Computed values

LAK run on hexagonal Laves phase LaOs₂, r2SCAN structure finished: product of bulk resistivity and electron mean free path for current along a, with constant mean free path = 11.7 ×10⁻¹⁶ Ω m², c-axis ρ₀λ figure of merit in the constant-mean-free-path approximation = 14.7 ×10⁻¹⁶ Ω m², constant-mean-free-path ρλ (harmonic mean over the three principal axes) = 12.5 ×10⁻¹⁶ Ω m²
PBEsol + Boltzmann transport with a constant mean free path run on platinum zinc arsenide (Pt₅ZnAs) (space group P4/mmm, No. 123), r2SCAN structure (remark: the same calculation in r2SCAN missed its lab check) finished: ordinary Hall effect (OHE) coefficient in a weak a-axis magnetic field at 295 K (negative for electrons) = 6.09 ×10⁻¹⁰ m³/C, ordinary Hall coefficient R_0 in the low-field limit (T = 295 K, H ∥ c, negative for electrons) = 2.79 ×10⁻¹⁰ m³/C, orientation-averaged normal Hall coefficient at 295 K (low field, negative for n-type conduction) = 4.99 ×10⁻¹⁰ m³/C
B3LYP-D4/C-PCM with no outer waters run on Fe(H₂O)₆²⁺ (aq), octahedral, quintet finished: r_min(Fe–O_water) = 2.141 Å, maximum Fe–O distance to coordinated water = 2.157 Å
ωB97X-D3(BJ) run on gaseous MnMe⁻, sextet, anion of: methylmanganese finished: Hirshfeld charge q(Mn) = -0.52 e, q_Hirshfeld(CH₃) = -0.48 e, Hirshfeld spin population ρ_spin(Mn) = 4.94, Hirshfeld-partitioned spin population of the methyl fragment = 0.06
RPBE + defect scattering theory run on intermetallic Ni₂Al₃ (space group P3̄m1, No. 164), Si(Al) defect, the 1a Al site (remark: not checked against measurements) finished: Δρ_0,avg/c in the dilute limit = 1.45 μΩ cm per at.%
LAK on r²SCAN geometries run on amorphous oxide with a metal composition of In:Ga:Zn = 1:1:2, 18 Ga atoms, defect-free, quenched sample 4 (remark: such values missed their lab check; a learned potential made the glass) finished: average magnitude of the ⁷¹Ga quadrupole coupling constant C_Q over all Ga atoms = 15.2 MHz, mean absolute ⁷¹Ga quadrupolar coupling constant C_Q over the 15 sites coordinated by 4 O atoms = 15.1 MHz, mean absolute ⁷¹Ga quadrupolar coupling constant C_Q over the 3 sites coordinated by 5 O atoms = 15.8 MHz
transition-state theory on rev-vdW-DF2//r²SCAN+rVV10 run on OH-terminated amorphous HfO₂ (6.7 OH nm⁻²), bis(ethylcyclopentadienyl)ruthenium adsorbed on a full inhibitor layer of acetylacetone (enol) (bound by Hacac + OH* → C5H7O2* + H2O; 3.3 per nm²), 1.19 nm² cell, gas at 10 Pa (remark: not checked against measurements; crowded by its periodic images; one patch of a glass that a learned potential made; with estimated vibrations) finished: log₁₀ of the equilibrium fractional surface coverage of the undissociated molecule at 250 °C, reactions excluded = -8.1
LAK with a full core hole on r²SCAN geometries run on indium gallium oxide (amorphous, 1 In per 1 Ga), O atom (neighbours Ga at 1.83 Å (which has 4 O), Ga at 1.83 Å (4 O), In at 2.27 Å (6 O)), defect-free, quenched sample 3, 1 eV broadening, energy scale calibrated to ZnO's measured peak (remark: such values missed their lab check; a learned potential made the glass) finished: photon energy at which the O K-edge absorption cross section first reaches 0.25 Mb = 532.12 eV, centroid energy of the O K-edge absorption spectrum between 528 and 548 eV = 538.63 eV, O K-edge NEXAFS peak position (1st of 3) = 534.4 eV, O K-edge absorption peak energy (2nd of 3 peaks) = 537.2 eV, E_peak (O K-edge absorption, peak 3 of 3) = 540.0 eV
PBEsol (partly with r²SCAN force constants) + T-matrix and Boltzmann transport run on wurtzite AlN (space group P6₃mc, No. 186), Au(Al) defect, charge +1, 3 unpaired electrons, no free-carrier scattering, 1e20 defects/cm³, averaged over directions (remark: the same calculation in r2SCAN missed its lab check on dopants that give free carriers; the defect's scattering is probably a little low; leaves out scattering by the defect's spin or reorientation; from a small supercell, whose images affect the defect strongly) finished: lattice thermal conductivity at 300 K with defect scattering from force-constant changes only = 160 W/mK
a collision-limit estimate on r²SCAN-D4//PBE0-D3(BJ) run on the gas-phase reaction Ti(NMe2)2 → Ti(NMe2) + NMe2 (remark: not checked against measurements) finished: upper limit of log10 k∞ (k∞ in s⁻¹) at 200 °C = -18.0, upper limit of log10 k∞ (k∞ in s⁻¹) at 300 °C = -11.5, upper limit of log10 k∞ (k∞ in s⁻¹) at 400 °C = -6.9
r²SCAN+rVV10 run on 0.25 ML O(hcp)/Ru(0001) in the (2×2) phase, RuO4 adsorbed, 1.01 nm² cell (remark: not checked against measurements; a lower, reacted state exists) finished: molecular adsorption energy, E(surface + molecule) − E(surface) − E(molecule) = -3.78 eV
BEEF-vdW on rescaled rev-vdW-DF2 geometries run on In in place of one Si atom 4.9 Å below the Ni/Si-terminated NiSi(111) surface, axes b < a < c (remark: the same calculation in rev-vdW-DF2 missed its lab check on pure metals) finished: substitution energy of In for Si (In referenced to gas-phase InH₃ minus 3/2 H₂, Si to solid Si) = -0.70 eV
DFT-r2SCAN run on added nitrogen atom in amorphous TiSi, mean over cells, at the most stable site (remark: a learned potential made the glass) finished: distance from N to the nearest host atom = 1.83 Å, coordination number of N = 6
rev-vdW-DF2 run on SiF₂* → SiF* + F* on Mo(110) precovered with 10.7 O/nm², 1.12 nm² cell (remark: not checked against measurements; the layer rearranges into a higher form than its reference, and a lower one may exist; the layer has a lower arrangement that the search missed) finished: ΔE_rxn (species adsorbed separately) = -0.33 eV
rev-vdW-DF2 run on gaseous Ga(C9H19N)(C3HF6O)3 (C9H19N has SMILES CC1(C)CCCC(C)(C)N1, C3HF6O has SMILES [O-]C(C(F)(F)F)C(F)(F)F), from the crystal with space group P21/c, 4 formula units per primitive cell, hypothetical packing copied from the In analogue finished: dipole moment = 9.25 D, d_avg(Ga–O) = 1.841 Å, d_avg(Ga–N) = 2.048 Å
CCSD(T)//ωB97X-D3(BJ) run on the gas-phase dissociative ionization e⁻ + GaOBr → GaBr + O⁺ + 2 e⁻ (remark: not checked against measurements) finished: thermodynamic threshold energy at 0 K = 16.72 eV
r²SCAN on r²SCAN+rVV10 geometries run on α-cristobalite SiO₂ (101) with silanol number α_OH = 4.9 nm⁻² (single silanols), Hf atom (in C10H26HfN3; bonded to 3 N, and to 2 O of the surface) of the adsorbed product of the step O-Hf(NEt2)3* → O-Hf(NHEt)(NEt2)2* + CH2=CH2 (earlier: Hf(NEt2)4 binds at O-H and loses NEt2 as HNEt2), coverage 0.61 per nm² (remark: the product may have lower forms) finished: Bader effective charge of hafnium in the ground state = 2.44 e, atoms-in-molecules (AIM) charge on Hf with the core vacancy present and its charge counted = 2.47 e, number of electrons gained by the adsorbate on core-hole formation from Bader analysis, which overestimates the charge transfer = 0.21
r²SCAN on HSE06 geometries run on 4H-SiC, B(Si)-O(C) complex, 4H polytype, charge 0, spin 1/2, on the hexagonal site of C and the quasi-cubic site of Si, about Cs symmetry finished: net unpaired spin on all boron atoms combined = 0.29 electrons, net unpaired spin on all carbon atoms combined = 0.19 electrons, net unpaired spin on all oxygen atoms combined = 0.03 electrons, net unpaired spin on all silicon atoms combined = 0.49 electrons
LC-ωPBE-D3(BJ)/SMD//B3LYP-D4 run on Si-Cl cleavage by OH⁻(aq) in SiH₃-Cl, 3 further explicit waters, etchant at 1 mol/L, direct path with no adduct (remark: this method missed its lab check; the change with temperature is unreliable; rough, as its top isn't a saddle) finished: log10 k (Eyring, per bond, k in s⁻¹, 80 °C, 1 M etchant) = 6.8
DFT-r2SCAN run on reduced-density amorphous InGaZnO₄ (ρ = 5.24 g cm⁻³), Zn atom (with a share of the trapped electrons; neighbours O at 2.03, 2.13 and 2.15 Å; nearest metal Ga at 2.51 Å; 1.64 Å from the defect) at an O vacancy holding one H (charge -1; as H on metal; the missing O was bonded to 1 Ga and 2 Zn; nearest metals Zn at 1.6 Å, Ga at 1.7 Å, Zn at 2.1 Å, Zn at 2.8 Å and Zn at 3.7 Å) (remark: not checked against measurements; a learned potential made the glass; it may ionize in a larger cell; metals trap two of the electrons, and in HSE06 such forms are almost never as stable as charge +1; without the cell's charged background, about 0.2 eV higher per unit of positive charge; with the core hole its sign may differ) finished: Zn 1s XPS binding energy shift (initial-state approximation) referenced to the mean of all Zn sites in the defect-free film = 0.52 eV, ΔE_B(Zn 1s, initial state) with respect to the same site in the defect-free cell = 0.42 eV
PBEsol (partly with r²SCAN force constants) + T-matrix and Boltzmann transport run on α-Al₂O₃, Al-site vanadium, charge -1, 3 unpaired electrons, no free-carrier scattering, 1e20 defects/cm³, 300 K, relaxation-time approximation (remark: the same calculation in r2SCAN missed its lab check on dopants that give free carriers; the defect's scattering is probably a little low; leaves out scattering by the defect's spin or reorientation) finished: frequency at which the cumulative κ_L reaches 50% of its total = 4.4 THz, mean free path below which phonons carry 50% of the heat = 51 nm
LDA on r²SCAN+rVV10 geometries run on substitutional Mg on the Al site at the 180° domain wall lying in the (101̄0) plane of wurtzite AlN, the zigzag inversion boundary IDB*, at -2% biaxial strain across the polar axis, charge -1, one defect per 92 Å² of wall (remark: not checked against measurements; uncorrected for its images' field, which can attract the wall) finished: absolute difference in defect energy between the two domains = 0.000 eV
DFT-r2SCAN run on amorphous oxide with a metal composition of In:Ga:Zn = 2:1:2, Zn atom (bonded to 5 O; 3.98 Å from the defect) at an O vacancy (charge 0; the missing O was bonded to 2 In, 1 Ga and 1 Zn; nearest metals Zn at 1.5 Å, In at 1.9 Å, Ga at 2.5 Å, In at 2.6 Å and Zn at 3.1 Å) (remark: not checked against measurements; a learned potential made the glass; with the core hole its sign may differ) finished: Zn 1s XPS binding energy shift (initial-state approximation) referenced to the mean of all Zn sites in the defect-free film = -0.15 eV, ΔE_B(Zn 1s, initial state) with respect to the same site in the defect-free cell = -0.04 eV
rev-vdW-DF2 run on O_Si defect in the topmost plane of the Si-terminated (101̄2) surface of NbSi₂, O relaxes off the site (remark: this method missed its lab check on pure metals) finished: energy to replace one silicon atom with oxygen, using gaseous H₂O minus H₂ as the source and solid silicon as the sink = -0.43 eV, segregation energy ΔE_seg referenced to a like site 4.1 Å beneath the surface (negative values favour this site) = -3.02 eV
CCSD(T)//ωB97X-D3(BJ) run on dissociative ionization of gaseous SnI by electron impact to form Sn⁺ + I + 2 e⁻ (remark: not checked against measurements) finished: thermodynamic threshold energy at 0 K = 9.80 eV
DFT-PBEsol run on wurtzite AlN with Be on 6.25% of the cation sites and compensating vacancies on 2.08% of the N sites, stress-free, one quasi-random Al45Be3N47 cell finished: open-circuit longitudinal sound velocity along the c axis = 10.62 km s⁻¹
RPBE run on C54-TiSi₂, Cd(Ti) defect (remark: not checked against measurements) finished: algebraically smallest eigenvalue of P_ij, the elastic dipole tensor (positive if the crystal expands) = 4.8 eV, middle principal value of the elastic dipole tensor P_ij (positive = expands the crystal) = 9.0 eV, maximum eigenvalue of the elastic dipole tensor P_ij (positive = expansive) = 10.8 eV
DFT-r2SCAN run on fcc Cu(111) / Al3-terminated C15 Al2Ca(111) junction, listed from the bottom up, matched at 19:4 surface cells, strained by up to 1.2%, each crystal's close-packed rows turned from the last one's by 23° (remark: this method missed its lab check; an idealized interface; a layer is distorted or partly rebuilt) finished: W_ad (Al₂Ca on Cu) = 2.53 J m-2
DFT-HSE06 run on P21/c monoclinic phase of Hf₀.₅Zr₀.₅O₂ with Y dopants at 6.25% of cation sites and charge-neutralizing O vacancies at 1.56% of sites, stress-free, one quasi-random Hf15Zr15Y2O63 cell (remark: not checked against measurements) finished: average high-frequency dielectric constant ε_∞ = 4.31
HSE06 on r²SCAN+rVV10 geometries run on ZrO₂:Sr (Pca2₁, 3.12% cation-site substitution, 1.56% of O sites vacant for charge balance), (001) film at -3% biaxial strain, one quasi-random Zr31SrO63 cell, uniform polarization reversal with the polar and spacer layers swapping roles (remark: not checked against measurements) finished: ferroelectric switching barrier = 50.1 meV per formula unit
r²SCAN+rVV10 run on w-ZnS with a 180° domain wall on (112̄0), the armchair inversion boundary, at +4% biaxial strain across the polar axis (remark: not checked against measurements) finished: domain-wall energy = 139.4 mJ/m², Peierls barrier of the domain wall per unit area = 105.8 mJ/m², activationless field for motion of the whole domain wall at 0 K = 19 MV/cm, ΔP (across the wall) = 116.5 μC cm⁻²
harmonic transition-state theory on RPBE//rev-vdW-DF2 run on the reaction AlH2I* → AlHI* + H* on Al-terminated Al3Ti(110) finished: log10 of the forward rate constant in s⁻¹ at 200 °C = 9.7, log10 of the forward rate constant in s⁻¹ at 300 °C = 10.4, log10 of the forward rate constant in s⁻¹ at 400 °C = 10.9, log₁₀(k_−1/s⁻¹), reverse step, per site with θ = 1 for each reacting adsorbate, T = 300 °C = 10.9, log10 of the reaction probability per gas-surface collision at 300 °C = 0.0